Calculated properties

When orthorhombic La3Al2Sn2 (Immm, orthorhombic) is calculated with DFT-PBEsol, the enthalpy of formation is -0.66 eV atom⁻¹.
When orthorhombic VCl2I (Amm2, orthorhombic) is calculated with HSE06+D3(BJ), the mean density of states in a window of roughly ±0.4 eV centred on EF is 0.001 states/eV per atom and the largest atomic spin magnetic moment is 1.865 Bohr magnetons.
We ran DFT-HSE06 on Sn substituting for Al in Mo3Al2C (P4132) (1 in 16) and found that its ΔE_sub is 1.25 eV.
We ran DFT-PBEsol on triclinic In6N2PAs3 (P1, triclinic) and found that its lattice constant a is 3.972 angstrom, its b-axis lattice constant is 7.034 angstrom and its lattice parameter c is 10.61 angstrom.
We ran DFT (LDA) on monoclinic Ir2Sn3(010) (C2/c, monoclinic) (thickness t = 12.0 Å) and found that its workfunction is 4.32 eV.
We ran r2SCAN+D3(BJ) on the neutral point defect V_Ta in hexagonal TaNb2WS8 (P-6m2, hexagonal) (cell size N_atoms = 48) and found that its average outward breathing displacement of the defect's nearest neighbours is 0.051 angstrom and its maximum atomic displacement in the host lattice is 0.070 angstrom.
When Pb2SSe (P4/mmm) is calculated with DFT (LDA), the calculated HOMO-LUMO gap is 0.097 eV.
When a 2D form of monoclinic ordered GaSe0.5S0.5 (Cm, monoclinic) (2 ML) is calculated with vdW-DF-cx (remark: doubtful), the VBM depth below vacuum is 5.56 eV.
When monoclinic NiV2S4(010) (C2/m, monoclinic) (thickness t = 4.8 Å) is calculated with DFT (LDA), the mean density of states in a window of roughly ±0.2 eV centred on EF is 0.598 states/eV per atom.
When triclinic Sc4Mo4B3C3 (P-1, triclinic) is calculated with DFT-PBEsol, the mean density of states in a window of roughly ±0.4 eV centred on EF is 0.484 states/eV per atom, the maximum phonon frequency at Γ (simulation cell) is 708.3 cm-1 and the mixing energy relative to Sc2Mo2C3 and Sc2Mo2B3 in the C2/m structure is 10.2 meV/atom.
When monoclinic ordered Ge0.75Si0.25C (Cm, monoclinic) is calculated with DFT (LDA) (remark: doubtful: it includes the strain energy of another functional's geometry), the enthalpy of formation is 0.67 eV atom⁻¹.
We ran DFT-PBEsol on hexagonal ordered Mg0.875Zn0.125 (P-6m2, hexagonal) (remark: doubtful) and found that its mean density of states in a window of roughly ±0.4 eV centred on EF is 0.336 states/eV per atom.
We ran DFT-r2SCAN on the neutral point defect V_As (site 4 of 5) in monoclinic GaAl5As5Sb (Pm, monoclinic) (cell size N_atoms = 48) and found that its net μ_spin per cell is 1 Bohr magnetons and its largest atomic spin magnetic moment is 0.088 Bohr magnetons.
We ran DFT-PBEsol on a neutral Ru vacancy (next to 3 Ga and 6 U) in URuGa (P31m) (27-atom cell) and found that its average outward breathing displacement of the defect's nearest neighbours is -0.131 angstrom and its maximum atomic displacement in the host lattice is 0.721 angstrom.
When the point defect P_S (site 5 of 5) in trigonal Hf2Zr2S5Se3 (P3m1, trigonal) (1-in-15 replacement) is calculated with MS-PBEl (remark: doubtful), the net μ_spin per cell is 0.994 Bohr magnetons and the largest atomic spin magnetic moment is 0.224 Bohr magnetons.
When the neutral point defect V_Al (next to 6 Al, 2 Ni and 6 Ru) in orthorhombic NbRu3Ni2Al4 (Amm2, orthorhombic) (cell size N_atoms = 40) is calculated with DFT-PBEsol, the mean density of states in a window of roughly ±0.4 eV centred on EF is 0.454 states/eV per atom.
We ran DFT-PBEsol on Mn4FeCo3Al4 (I4mm) and found that its mass per unit volume is 6.868 g cm⁻³, its mean distance to the closest neighbouring atom is 2.390 angstrom, its lattice constant a is 3.909 angstrom, its lattice parameter c is 17.73 angstrom, its mean bond length at the Fe site for 8-fold coordination is 2.445 angstrom and its mean bond length at the Co site for 8-fold coordination is 2.434 angstrom.
When monoclinic ZrSn2PtSe8 (C2, monoclinic) is calculated with DFT-r2SCAN (remark: doubtful: it includes the strain energy of another functional's geometry), the enthalpy of formation is -0.68 eV atom⁻¹.
When Hf2CSe MAX phase(11-20) (thickness t = 6.8 Å) is calculated with DFT-r2SCAN, the workfunction is 3.79 eV.
When V substituting for Ga in alpha-Ga2O3 (R-3c) (1 in 16) is calculated with PBEsol+SOC, the net μ_spin per cell is 2.001 Bohr magnetons, the largest atomic spin magnetic moment is 1.800 Bohr magnetons and the maximum magnitude of the site-projected orbital moment is 0.031 Bohr magnetons.
When the (010) surface of MnTiVS4 (Cm) (4.9 Å film) is calculated with PBEsol+DMFT, the calculated Eg is 0.00 eV.
When In4Al5Ga3P6As6 (P1) is calculated with PET-OMAD-S+D3(BJ) (machine-learned potential), the bulk elastic modulus is 73 GPa.
We ran PET-OMAD-S (machine-learned potential) on orthorhombic W3NbMo2Pt2 (I2_12_12_1, orthorhombic) and found that its VRH shear modulus G is 79.80 GPa, its E_VRH is 217.4 GPa, its maximum phonon frequency at Γ (simulation cell) is 227.3 cm-1, its mixing energy relative to W3Mo3Pt2 and W3Nb3Pt2 in the P-4m2 structure is 0.148 meV/atom, its νH is 0.362 and its longitudinal wave velocity of the polycrystalline aggregate is 4.744 km s⁻¹.
We ran HSE12s on Pd2CuSn (Pmmm) and found that its mean density of states in a window of roughly ±0.4 eV centred on EF is 0.376 states/eV per atom.
When the point defect Zr_Fe in tetragonal FeGa3 (P4_2/mnm, tetragonal) (1-in-8 replacement) is calculated with r2SCAN+SOC, the calculated largest gap near EF is 0.215 eV and the calculated HOMO-LUMO gap is 0.215 eV.
We ran SOGGA on hexagonal La3CoGa3Ge2(10-10) (P-62m, hexagonal) (thickness t = 18.6 Å) and found that its magnetic moment is 0.02 μB/atom.
We ran GW (G0W0@r2SCAN) on monoclinic In3Ga2As4Sb (Cm, monoclinic) and found that its calculated largest gap near EF is 0.411 eV and its calculated HOMO-LUMO gap is 0.411 eV.
When the (010) surface of Pb4SSe3 (C2/m) (10.7 Å film) is calculated with DFT-HSE06, the electron affinity (EA) is 4.00 eV.
When the neutral point defect Ni_Al (next to 6 Al, 4 Cu and 4 Ni) in tetragonal CoNi2CuAl4 (P4mm, tetragonal) (cell size N_atoms = 32) is calculated with DFT-r2SCAN, the average outward breathing displacement of the defect's nearest neighbours is -0.012 angstrom and the maximum atomic displacement in the host lattice is 0.087 angstrom.
When tetragonal ordered Cd0.2Zn0.8O (I-4, tetragonal) is calculated with optPBE-vdW (remark: doubtful: it includes the strain energy of another functional's geometry), the enthalpy of formation is -1.50 eV atom⁻¹.
When delafossite ScCuO2(11-20) (R-3m, rhombohedral) (thickness t = 6.4 Å) is calculated with DFT (LDA), the VBM depth below vacuum is 4.87 eV.
When β-Cr2N(10-10) (thickness t = 16.3 Å) is calculated with DFT-r2SCAN, the surface energy γ is 2.60 J/m^2.